Computed values

r2SCAN+rVV10 predicts that In3Si4S3 [P-3m1] has a bulk modulus K of 42 GPa.
r²SCAN predicts that La2CdAs2P2 [P2_1] has a bulk modulus K of 66 GPa.
r²SCAN gives Ti4V2Ga2Ge4C3 [Cmc2_1] a bulk modulus K of 150 GPa.
r2SCAN+U gives Be2NiAl2GeO8 [P2_1/m] a bulk modulus K of 221 GPa.
r²SCAN predicts that La17ScZn17GeSi18 [Pmm2] has a bulk modulus K of 82 GPa.
r²SCAN predicts that Sr5Ir16O32 [Cm] has a bulk modulus K of 74 GPa.
r²SCAN predicts that BaNbReO7 [P2_1] has a bulk modulus K of 55 GPa.
r2SCAN+rVV10 predicts that Pb2MgWO6 [Pnma] has a bulk modulus K of 108 GPa.
r²SCAN predicts that GaTiTe [P4/nmm] has a bulk modulus K of 82 GPa.
r2SCAN+rVV10 gives Zn4Be16Se19 [I-4] a bulk modulus K of 75 GPa.
r2SCAN+rVV10 predicts that Y2ON [I4_1/amd] has a bulk modulus K of 170 GPa.
r²SCAN gives TaIr2 [Pnma] a bulk modulus K of 320 GPa.